We ran LAK on r²SCAN geometries on an In atom (neighbours O at 2.01, 2.06, 2.23 and 2.25 Å; nearest metal Zn at 3.15 Å; 2.1 Å from the defect) at an O vacancy (charge +1; the missing O was bonded to 3 In and 1 Zn; nearest metals In at 1.9 Å, In at 2.1 Å, In at 2.7 Å, Zn at 2.7 Å and In at 3.6 Å) in In-Ga-Zn oxide (amorphous, 5:1:3 metal atomic ratio) (remark: not checked against measurements; a learned potential made the glass; it may ionize in a larger cell; the isotropic part lacks core polarization; this form is never the stable one in HSE06) and found that its a_iso(¹¹⁵In) is 399 MHz, its ¹¹⁵In hyperfine coupling tensor principal component (smallest in magnitude) is 361 MHz, its principal ¹¹⁵In hyperfine coupling constant of intermediate magnitude is 366 MHz and its strongest principal hyperfine coupling to the indium-115 nucleus is 472 MHz.
When an In atom (neighbours O at 2.08, 2.11, 2.13 and 2.16 Å; nearest metal Zn at 3.13 Å; 2.22 Å from the defect) with the most spin in its sphere at an O vacancy (charge +1; the missing O was bonded to 3 In and 1 Ga; nearest metals Ga at 1.7 Å, In at 2.2 Å, In at 2.5 Å, In at 2.9 Å and In at 3.4 Å) in In-Ga-Zn oxide (amorphous, 3:1:1 metal atomic ratio) is calculated with HSE06 on r²SCAN geometries (remark: not checked against measurements; a learned potential made the glass; this method's Ga and In couplings were 30 to 70% too small in two measured radicals; the isotropic part lacks core polarization; this form is never the stable one in HSE06), the a_iso(¹¹⁵In) is 2033 MHz, the ¹¹⁵In hyperfine coupling tensor principal component (smallest in magnitude) is 1963 MHz, the principal ¹¹⁵In hyperfine coupling constant of intermediate magnitude is 1968 MHz and the strongest principal hyperfine coupling to the indium-115 nucleus is 2167 MHz.
We ran DFT (r2SCAN) on an In atom (neighbours O at 2.09, 2.12, 2.19, 2.19, 2.25 and 2.29 Å; nearest metal Ga at 2.77 Å; 2.64 Å from the defect) at interstitial H (charge 0; as H on metal; nearest metals Zn at 1.7 Å, In at 2.6 Å, In at 2.7 Å, Zn at 3.0 Å and Ga at 3.0 Å) in In-Ga-Zn oxide (amorphous, 3:1:2 metal atomic ratio) (remark: a learned potential made the glass; the structure isn't a minimum in HSE06; this method's Ga and In couplings were 30 to 70% too small in two measured radicals; the isotropic part lacks core polarization; this form is never the stable one in HSE06) and found that its a_iso(¹¹⁵In) is -76.7 MHz, its ¹¹⁵In hyperfine coupling tensor principal component (smallest in magnitude) is -74.8 MHz, its principal ¹¹⁵In hyperfine coupling constant of intermediate magnitude is -75.7 MHz and its strongest principal hyperfine coupling to the indium-115 nucleus is -79.5 MHz.
When an In atom (neighbours O at 2.01, 2.02, 2.11 and 2.16 Å; nearest metal Ga at 3.34 Å; 4.11 Å from the defect) at an O vacancy (charge +1; the missing O was bonded to 1 In and 2 Ga; nearest metals Ga at 1.7 Å, In at 2.1 Å, Ga at 2.3 Å, Ga at 3.2 Å and Ga at 3.7 Å) in amorphous In-Ga-Zn oxide (In:Ga:Zn = 2:3:1) is calculated with LAK on r²SCAN geometries (remark: not checked against measurements; a learned potential made the glass; the isotropic part lacks core polarization; this form is never the stable one in HSE06), the a_iso(¹¹⁵In) is 55.5 MHz, the ¹¹⁵In hyperfine coupling tensor principal component (smallest in magnitude) is 53.9 MHz, the principal ¹¹⁵In hyperfine coupling constant of intermediate magnitude is 54.3 MHz and the strongest principal hyperfine coupling to the indium-115 nucleus is 58.2 MHz.
When an In atom (neighbours O at 2.13, 2.13, 2.17, 2.21, 2.23 and 2.45 Å; nearest metal In at 3.13 Å; 2.57 Å from the defect) at interstitial H (charge 0; as H on metal; nearest metals Zn at 1.8 Å, Zn at 1.9 Å, Zn at 2.4 Å, In at 2.6 Å and In at 2.9 Å) in a-In-Zn-O (cation ratio In:Zn = 2:1) is calculated with LAK on r²SCAN geometries (remark: a learned potential made the glass; the structure isn't a minimum in HSE06; the isotropic part lacks core polarization; this form is never the stable one in HSE06), the a_iso(¹¹⁵In) is -45.8 MHz, the ¹¹⁵In hyperfine coupling tensor principal component (smallest in magnitude) is -43.0 MHz, the principal ¹¹⁵In hyperfine coupling constant of intermediate magnitude is -46.1 MHz and the strongest principal hyperfine coupling to the indium-115 nucleus is -48.3 MHz.
When an In atom (neighbours O at 2.08, 2.09, 2.11, 2.17 and 2.20 Å; nearest metal Zn at 3.05 Å; 4.82 Å from the defect) at an O vacancy (charge +1; the missing O was bonded to 2 In and 2 Zn; nearest metals In at 2.0 Å, Zn at 2.3 Å, Zn at 2.5 Å, In at 2.7 Å and Zn at 3.2 Å) in a-In-Zn-O (cation ratio In:Zn = 1:2) is calculated with HSE06 on r²SCAN geometries (remark: not checked against measurements; a learned potential made the glass; it may ionize in a larger cell; this method's Ga and In couplings were 30 to 70% too small in two measured radicals; the isotropic part lacks core polarization; this form is never the stable one in HSE06), the a_iso(¹¹⁵In) is 43.8 MHz, the ¹¹⁵In hyperfine coupling tensor principal component (smallest in magnitude) is 42.5 MHz, the principal ¹¹⁵In hyperfine coupling constant of intermediate magnitude is 42.7 MHz and the strongest principal hyperfine coupling to the indium-115 nucleus is 46.4 MHz.
We ran DFT (r2SCAN) on an In atom (neighbours O at 2.11, 2.15, 2.21, 2.21 and 2.22 Å; nearest metal Ga at 3.13 Å; 2.25 Å from the defect) at an O vacancy (charge +1; the missing O was bonded to 3 In and 1 Zn; nearest metals In at 2.0 Å, Zn at 2.1 Å, In at 2.3 Å, In at 2.3 Å and In at 3.7 Å) in In-Ga-Zn oxide (amorphous, 2:1:1 metal atomic ratio) (remark: not checked against measurements; a learned potential made the glass; it may ionize in a larger cell; this method's Ga and In couplings were 30 to 70% too small in two measured radicals; the isotropic part lacks core polarization; this form is never the stable one in HSE06) and found that its a_iso(¹¹⁵In) is 606 MHz, its ¹¹⁵In hyperfine coupling tensor principal component (smallest in magnitude) is 588 MHz, its principal ¹¹⁵In hyperfine coupling constant of intermediate magnitude is 589 MHz and its strongest principal hyperfine coupling to the indium-115 nucleus is 642 MHz.
When an In atom (neighbours O at 2.14, 2.14, 2.16, 2.17, 2.23 and 2.28 Å; nearest metal In at 3.25 Å; 4.87 Å from the defect) at an O vacancy holding two H (charge +1; as H2; the missing O was bonded to 3 Ga; nearest metals Ga at 1.8 Å, Ga at 2.2 Å, Ga at 2.3 Å, Ga at 3.3 Å and In at 3.4 Å) in a-In-Ga-O (cation ratio In:Ga = 1:1) is calculated with HSE06 on r²SCAN geometries (remark: not checked against measurements; a learned potential made the glass; it may ionize in a larger cell; this method's Ga and In couplings were 30 to 70% too small in two measured radicals; the isotropic part lacks core polarization; this form is never the stable one in HSE06), the a_iso(¹¹⁵In) is 218 MHz, the ¹¹⁵In hyperfine coupling tensor principal component (smallest in magnitude) is 213 MHz, the principal ¹¹⁵In hyperfine coupling constant of intermediate magnitude is 214 MHz and the strongest principal hyperfine coupling to the indium-115 nucleus is 227 MHz.
We ran DFT (r2SCAN) on an In atom (neighbours O at 2.08, 2.10, 2.12, 2.16 and 2.36 Å; H at 2.41 Å; nearest metal Ga at 3.06 Å; 2.41 Å from the defect) at interstitial H (charge 0; as H on metal; nearest metals Zn at 1.8 Å, Zn at 2.0 Å, In at 2.4 Å, Zn at 2.6 Å and In at 3.0 Å) in In-Ga-Zn oxide (amorphous, 1:1:4 metal atomic ratio) (remark: a learned potential made the glass; the structure isn't a minimum in HSE06; this method's Ga and In couplings were 30 to 70% too small in two measured radicals; the isotropic part lacks core polarization; this form is never the stable one in HSE06) and found that its a_iso(¹¹⁵In) is -56.0 MHz, its ¹¹⁵In hyperfine coupling tensor principal component (smallest in magnitude) is -51.0 MHz, its principal ¹¹⁵In hyperfine coupling constant of intermediate magnitude is -58.0 MHz and its strongest principal hyperfine coupling to the indium-115 nucleus is -59.0 MHz.
When an In atom (neighbours O at 2.14, 2.15, 2.18, 2.22 and 2.48 Å; nearest metal Zn at 2.90 Å; 5.97 Å from the defect) at an O vacancy holding one H (charge 0; as H on metal; the missing O was bonded to 3 In and 1 Zn; nearest metals Zn at 1.6 Å, In at 2.1 Å, In at 2.2 Å, In at 3.6 Å and In at 3.6 Å) in amorphous In-Ga-Zn oxide (In:Ga:Zn = 4:1:1) is calculated with DFT (r2SCAN) (remark: not checked against measurements; a learned potential made the glass; this method's Ga and In couplings were 30 to 70% too small in two measured radicals; the isotropic part lacks core polarization; this form is never the stable one in HSE06), the a_iso(¹¹⁵In) is 476 MHz, the ¹¹⁵In hyperfine coupling tensor principal component (smallest in magnitude) is 442 MHz, the principal ¹¹⁵In hyperfine coupling constant of intermediate magnitude is 443 MHz and the strongest principal hyperfine coupling to the indium-115 nucleus is 542 MHz.
We ran HSE06 on r²SCAN geometries on an In atom (neighbours O at 2.09, 2.13, 2.14, 2.23 and 2.26 Å; nearest metal Zn at 3.26 Å; 2.48 Å from the defect) at an O vacancy (charge +1; the missing O was bonded to 1 In, 2 Ga and 1 Zn; nearest metals Ga at 1.7 Å, Zn at 1.9 Å, In at 2.5 Å, Ga at 2.7 Å and Ga at 3.0 Å) in In-Ga-Zn oxide (amorphous, 1:3:6 metal atomic ratio) (remark: not checked against measurements; a learned potential made the glass; it may ionize in a larger cell; this method's Ga and In couplings were 30 to 70% too small in two measured radicals; the isotropic part lacks core polarization; this form is never the stable one in HSE06) and found that its a_iso(¹¹⁵In) is 543 MHz, its ¹¹⁵In hyperfine coupling tensor principal component (smallest in magnitude) is 537 MHz, its principal ¹¹⁵In hyperfine coupling constant of intermediate magnitude is 540 MHz and its strongest principal hyperfine coupling to the indium-115 nucleus is 553 MHz.
When an In atom (neighbours O at 2.06, 2.10, 2.13, 2.18 and 2.21 Å; nearest metal Zn at 3.09 Å; 2.35 Å from the defect) at an O vacancy (charge +1; the missing O was bonded to 2 In, 1 Ga and 1 Zn; nearest metals Zn at 2.2 Å, In at 2.3 Å, In at 2.3 Å, Ga at 2.5 Å and Zn at 3.3 Å) in InGaZnO4 (amorphous) is calculated with LAK on r²SCAN geometries (remark: not checked against measurements; a learned potential made the glass; the structure isn't a minimum in HSE06; it may ionize in a larger cell; the isotropic part lacks core polarization; this form is never the stable one in HSE06), the a_iso(¹¹⁵In) is 97.0 MHz, the ¹¹⁵In hyperfine coupling tensor principal component (smallest in magnitude) is 95.0 MHz, the principal ¹¹⁵In hyperfine coupling constant of intermediate magnitude is 96.0 MHz and the strongest principal hyperfine coupling to the indium-115 nucleus is 99.0 MHz.
When an In atom (neighbours O at 2.06, 2.08, 2.19 and 2.43 Å; nearest metal Zn at 3.11 Å; 2.04 Å from the defect) with the most spin in its sphere at an O vacancy (charge +1; the missing O was bonded to 1 In and 2 Zn; nearest metals Zn at 1.9 Å, In at 2.0 Å, Zn at 2.4 Å, Zn at 2.8 Å and In at 3.4 Å) in amorphous In-Ga-Zn oxide (In:Ga:Zn = 1:1:2) is calculated with HSE06 on r²SCAN geometries (remark: not checked against measurements; a learned potential made the glass; this method's Ga and In couplings were 30 to 70% too small in two measured radicals; the isotropic part lacks core polarization; this form is never the stable one in HSE06), the a_iso(¹¹⁵In) is 2891 MHz, the ¹¹⁵In hyperfine coupling tensor principal component (smallest in magnitude) is 2811 MHz, the principal ¹¹⁵In hyperfine coupling constant of intermediate magnitude is 2817 MHz and the strongest principal hyperfine coupling to the indium-115 nucleus is 3045 MHz.
We ran HSE06 on r²SCAN geometries on an In atom (neighbours O at 2.07, 2.12, 2.14, 2.19 and 2.33 Å; nearest metal Ga at 3.00 Å; 2.27 Å from the defect) at an O vacancy (charge +1; the missing O was bonded to 2 In and 2 Zn; nearest metals In at 1.9 Å, In at 2.3 Å, Zn at 2.3 Å, Zn at 2.4 Å and Zn at 3.4 Å) in In-Ga-Zn oxide (amorphous, 1:3:2 metal atomic ratio) (remark: not checked against measurements; a learned potential made the glass; this method's Ga and In couplings were 30 to 70% too small in two measured radicals; the isotropic part lacks core polarization; this form is never the stable one in HSE06) and found that its a_iso(¹¹⁵In) is 255 MHz, its ¹¹⁵In hyperfine coupling tensor principal component (smallest in magnitude) is 253 MHz, its principal ¹¹⁵In hyperfine coupling constant of intermediate magnitude is 254 MHz and its strongest principal hyperfine coupling to the indium-115 nucleus is 257 MHz.
When an In atom (neighbours O at 2.09, 2.11, 2.17, 2.18 and 2.24 Å; nearest metal Ga at 3.10 Å; 2.15 Å from the defect) at an O vacancy (charge +1; the missing O was bonded to 1 In and 2 Ga; nearest metals Ga at 1.8 Å, Ga at 2.0 Å, In at 2.1 Å, Ga at 3.6 Å and Ga at 3.6 Å) in a-In-Ga-O (cation ratio In:Ga = 1:5) is calculated with LAK on r²SCAN geometries (remark: not checked against measurements; a learned potential made the glass; the isotropic part lacks core polarization; this form is never the stable one in HSE06), the a_iso(¹¹⁵In) is 425 MHz, the ¹¹⁵In hyperfine coupling tensor principal component (smallest in magnitude) is 400 MHz, the principal ¹¹⁵In hyperfine coupling constant of intermediate magnitude is 403 MHz and the strongest principal hyperfine coupling to the indium-115 nucleus is 473 MHz.
When an In atom (neighbours O at 2.04, 2.08, 2.19, 2.21 and 2.23 Å; nearest metal Ga at 3.11 Å; 4.12 Å from the defect) at interstitial H (charge 0; as H on metal; nearest metals Zn at 1.7 Å, In at 2.2 Å, In at 2.8 Å, In at 3.0 Å and Ga at 3.2 Å) in amorphous In-Ga-Zn oxide (In:Ga:Zn = 10:1:1) is calculated with HSE06 on r²SCAN geometries (remark: a learned potential made the glass; the structure isn't a minimum in HSE06; this method's Ga and In couplings were 30 to 70% too small in two measured radicals; the isotropic part lacks core polarization; this form is never the stable one in HSE06), the a_iso(¹¹⁵In) is -89.8 MHz, the ¹¹⁵In hyperfine coupling tensor principal component (smallest in magnitude) is -83.2 MHz, the principal ¹¹⁵In hyperfine coupling constant of intermediate magnitude is -92.5 MHz and the strongest principal hyperfine coupling to the indium-115 nucleus is -93.7 MHz.